Computed values

magnesium cadmium selenide (Mg2Cd3Se5) in I-4m2 / r2SCAN meta-GGA / electronic permittivity 5.42 / lowest optical vibration at Γ 37 cm⁻¹ / highest vibration at Γ, with the longitudinal shift 316 cm⁻¹
cesium copper oxide (CsCuO) in I4/mmm / r2SCAN meta-GGA / electronic permittivity 3.78 / lowest optical vibration at Γ 41 cm⁻¹ / highest vibration at Γ, with the longitudinal shift 626 cm⁻¹ / lowest polar vibration 61 cm⁻¹ / static birefringence 0.161
Cd3BeTe4 in P-43m / HSEsol / electronic permittivity 7.21 / lowest optical vibration at Γ 40 cm⁻¹ / highest vibration at Γ, with the longitudinal shift 422 cm⁻¹
Zn2GeSiAs4 in I-4 / HSE06 hybrid DFT / electronic permittivity 11.08 / lowest optical vibration at Γ 77 cm⁻¹ / highest vibration at Γ, with the longitudinal shift 401 cm⁻¹
wolframite-type NiWO4 / HSE06 hybrid DFT / electronic permittivity 4.88 / lowest optical vibration at Γ 96 cm⁻¹ / highest vibration at Γ, with the longitudinal shift 923 cm⁻¹ / largest principal Born charge of W 7.87 e / largest principal refractive index 2.28
nickel vanadium oxide (Ni2V2O7) in P21/c / HSE06, on the structure from r2SCAN+U / electronic permittivity 4.45
gallium telluride (Ga2Te3) in Cc / r2SCAN meta-GGA / electronic permittivity 9.57 / lowest optical vibration at Γ 40 cm⁻¹ / highest vibration at Γ, with the longitudinal shift 239 cm⁻¹
strontium bismuth vanadium oxide (SrBiVO5) in P-1 / r2SCAN meta-GGA / electronic permittivity 4.06 / lowest optical vibration at Γ 72 cm⁻¹ / highest vibration at Γ, with the longitudinal shift 917 cm⁻¹ / lowest polar vibration 88 cm⁻¹ / static birefringence 1.35
GaSCl in Pca21 / r2SCAN meta-GGA / electronic permittivity 4.05
lutetium gallium oxide (LuGaO3) in P63cm / HSE06 hybrid DFT / electronic permittivity 3.73 / lowest optical vibration at Γ 77 cm⁻¹ / highest vibration at Γ, with the longitudinal shift 727 cm⁻¹
DyAgSe2 in I41md / r2SCANh / electronic permittivity 7.41 / lowest optical vibration at Γ -18 cm⁻¹ / highest vibration at Γ, with the longitudinal shift 220 cm⁻¹
Cu2SiSe3 in Cc / r2SCAN meta-GGA / electronic permittivity 10.20
pyrochlore La2Hf2O7 / r2SCAN0 / electronic permittivity 3.89 / lowest optical vibration at Γ 54 cm⁻¹ / highest vibration at Γ, with the longitudinal shift 777 cm⁻¹
Al2GeO5 in Cmcm / r2SCANh / electronic permittivity 3.09 / lowest optical vibration at Γ 164 cm⁻¹ / highest vibration at Γ, with the longitudinal shift 968 cm⁻¹
magnesium tantalum oxide (Mg2Ta2O7) in C2/m / r2SCAN meta-GGA / electronic permittivity 3.32 / lowest optical vibration at Γ 28 cm⁻¹ / highest vibration at Γ, with the longitudinal shift 1034 cm⁻¹
lead nickel vanadium oxide (PbNi2V2O8) in I41cd / HSE06, on the structure from r2SCAN / electronic permittivity 4.82
scandium oxide (ScO2) in C2/m / r2SCAN meta-GGA / electronic permittivity 4.47 / lowest optical vibration at Γ 198 cm⁻¹ / highest vibration at Γ, with the longitudinal shift 963 cm⁻¹ / mean frequency of the polar vibrations 373 cm⁻¹
titanium tin oxide (Ti3SnO8) in Cmmm / r2SCAN meta-GGA / electronic permittivity 6.09 / lowest optical vibration at Γ -57 cm⁻¹ / highest vibration at Γ, with the longitudinal shift 801 cm⁻¹
copper gallium tin selenide (CuGaSnSe4) in I-4 / r2SCAN meta-GGA / electronic permittivity 9.01 / lowest optical vibration at Γ 68 cm⁻¹ / highest vibration at Γ, with the longitudinal shift 254 cm⁻¹ / polar coupling factor 1/ε∞ − 1/ε0 0.0249
sodium erbium iodide (Na3ErI6) in C2 / r2SCAN meta-GGA / electronic permittivity 3.49
ilmenite-type CaSnO3 / r2SCANh / electronic permittivity 3.44 / lowest optical vibration at Γ 161 cm⁻¹ / highest vibration at Γ, with the longitudinal shift 665 cm⁻¹
GaAl2N3 in Cmc21 / r2SCAN meta-GGA / electronic permittivity 4.57 / lowest optical vibration at Γ 183 cm⁻¹ / highest vibration at Γ, with the longitudinal shift 876 cm⁻¹ / mean frequency of the polar vibrations 592 cm⁻¹
vanadium molybdenum oxide (V3MoO6) in R3 / HSE06, on the structure from r2SCAN+U+rVV10 / electronic permittivity 6.60
sinoite (Si2ON2) / r2SCAN meta-GGA / electronic permittivity 3.19 / lowest optical vibration at Γ 185 cm⁻¹ / highest vibration at Γ, with the longitudinal shift 1228 cm⁻¹